Calculated properties

1. SrTi(AsO$_4$)$_2$ (C2/m, no. 12): r²SCAN hole mass (along b) 1.6 m_e, hole mass (at 29° from c) 2.6 m_e, hole mass (at 29° from the normal to the bc plane) 48 m_e
2. Rb$_2$KZnCl$_5$ (I4/mcm, no. 140): r2SCAN+rVV10 electron density of states mass 0.45 m_e, effective density of conduction states at 300 K 7.6e+18 per cm³, distance to the next conduction band 1.38 eV, hole mass 6.9 m_e, hole density of states mass 14 m_e, effective density of valence states at 300 K 1.3e+21 per cm³
3. AgZn (Cmmm, no. 65): r²SCAN states at the Fermi level 0.25 per eV per atom
4. BaPt$_2$Zn$_3$ (C2/m, no. 12): r²SCAN colour CIELAB (L*) 80, colour CIELAB (a*) 3, colour CIELAB (b*) 6, colour CIELAB (C*) 7
5. Cs$_3$Ca$_2$H$_7$ (Cmmm, no. 65): r2SCAN + spin-orbit coupling valence spin splitting 0.00 meV, valence spin splitting coefficient α 0.00 eV Å, conduction spin splitting 0.00 meV, conduction spin splitting coefficient α 0.00 eV Å
6. Zr$_2$Co$_5$AlB$_2$ (P4/mbm, no. 127): r²SCAN mean Bader basin volume (Zr) 12.1 Å³, mean Bader basin volume (Co) 13.3 Å³, mean Bader basin volume (Al) 7.4 Å³, mean Bader basin volume (B) 8.3 Å³
7. ScPd$_2$Sb (Fm$\bar{3}$m, no. 225): r²SCAN states at Fermi level with spin-orbit coupling 0.33 per eV per atom
8. Ca4MgPd3 (I4/mcm): r²SCAN absorption of a small sphere in water (400 to 700 nm) 34 μm²/μm³, absorption of a small sphere in water (700 to 1350 nm) 5.7 μm²/μm³
9. C$_{10}$H$_{10}$Cl$_2$CoN$_2$O$_2$ (C2/c, no. 15): r2SCAN+rVV10 volume 11 Å³/atom
10. Cs2RbK2CuSb2 (R-3m): HSE calculated band gap 1.8 eV
11. EuAuIn$_4$ (Cmcm, no. 63): r²SCAN resistivity times mean free path along worst axis 27.8 ×10⁻¹⁶ Ω m²
12. ScNi$_2$Al$_5$ (I4/mmm, no. 139): r²SCAN mean interband ε2 from 800 to 2500 nm 28